Experiment gives unstrained Ta2O5 (rhombic) a density of 8.2 g/cm³. Within PBEsol, tantala (Ta2O5) (Pmm2) (+3% biaxial strain parallel to (001)) is found to have a length of lattice vector a of 3.949 Å, a cell length b of 7.529 Å, a c-axis length of 6.087 Å, a density of 8.108 g/cm³, a mean distance to the closest neighbouring atom of 1.961 Å and a shortest Ta–X distance (X in the first shell) of 1.925 Å.

Experimentally, TaCo3 (α, Cu3Au type, Pm-3m) at ambient pressure has a density of 12.25 g/cm³ (X-ray density, metastable phase, X-ray diffraction). Experimentally, TaCo3 (α, fcc, Pm-3m) at ambient pressure has a = 3.647 Å. Within PBEsol, L12 TaCo3 (Pm-3m) (at 1.5 GPa) is found to have a length of lattice vector a of 3.581 Å, a density of 12.94 g/cm³, a mean distance to the closest neighbouring atom of 2.532 Å, a shortest Co–X distance (X in the first shell) of 2.532 Å, a largest Co–ligand distance in the first coordination shell of 2.532 Å and a ΔV/V of -0.542 %.

Within PBE, Ba2ZrSnO6 (Fm-3m) is found to have a length of lattice vector a of 8.392 Å, a density of 6.525 g/cm³ and a mean distance to the closest neighbouring atom of 2.270 Å.

In the lab, SnSb (B1, Fm-3m) at ambient pressure shows a density of 6.94 g/cm³. Within r²SCAN, tin antimonide (SnSb) (P6/mmm) (at a pressure of 3 GPa) is found to have a length of lattice vector a of 3.199 Å, a c-axis length of 6.046 Å, a density of 7.453 g/cm³, a mean distance to the closest neighbouring atom of 3.023 Å, a shortest Sb–X distance (X in the first shell) of 3.023 Å and a largest Sb–ligand distance in the first coordination shell of 3.199 Å.

Within r²SCAN, NaAgSc2Te2Se2 (P4/mmm) is found to have a length of lattice vector a of 5.717 Å, a c-axis length of 5.876 Å, a density of 5.481 g/cm³, a mean distance to the closest neighbouring atom of 2.859 Å, a shortest Sc–X distance (X in the first shell) of 2.859 Å and a largest Sc–ligand distance in the first coordination shell of 2.938 Å.

TeSnO4 (Cmmm) was studied in PBEsol, where its length of lattice vector a equals 6.957 Å, its cell length b equals 6.973 Å, its c-axis length equals 3.300 Å, its density equals 6.437 g/cm³ and its mean distance to the closest neighbouring atom equals 2.098 Å.

Within PBEsol, LiCdPO4 (Pnma) is found to have a length of lattice vector a of 10.76 Å, a cell length b of 6.288 Å, a c-axis length of 4.792 Å, a density of 4.390 g/cm³ and a mean distance to the closest neighbouring atom of 1.726 Å.

GeSi3C3Sn (P3m1) (+2% biaxial strain parallel to (0001)) was studied in rev-vdW-DF2, where its length of lattice vector a equals 3.282 Å, its c-axis length equals 25.31 Å, its density equals 4.382 g/cm³, its mean distance to the closest neighbouring atom equals 2.012 Å, its shortest Sn–X distance (X in the first shell) equals 2.065 Å and its largest Sn–ligand distance in the first coordination shell equals 2.280 Å.

Within rev-vdW-DF2, MoSeTe (P-6m2) (+2.4% biaxial strain in the (0001) plane) is found to have a length of lattice vector a of 3.498 Å, a c-axis length of 13.38 Å, a density of 7.088 g/cm³, a mean distance to the closest neighbouring atom of 2.655 Å, a shortest Se–X distance (X in the first shell) of 2.586 Å and a largest Se–ligand distance in the first coordination shell of 2.586 Å.

CuCoS2 (P-6m2) was studied in PBE, where its length of lattice vector a equals 3.732 Å, its c-axis length equals 16.40 Å, its density equals 4.700 g/cm³ and its mean distance to the closest neighbouring atom equals 2.183 Å.

Li2Ba2Cd3Sn3 (Cm) (-2.25% biaxial strain parallel to (100)) was studied in PBEsol (remark: doubtful: the k-mesh, or the interpolation on it, may be too coarse), where its length of lattice vector a equals 13.13 Å, its cell length b equals 4.655 Å, its c-axis length equals 9.253 Å, its density equals 6.173 g/cm³, its mean distance to the closest neighbouring atom equals 2.900 Å and its shortest Sn–X distance (X in the first shell) equals 2.695 Å.

Within PBE, BaSrCrBiO6 (F-43m) is found to have a length of lattice vector a of 8.361 Å, a density of 6.614 g/cm³ and a mean distance to the closest neighbouring atom of 2.143 Å.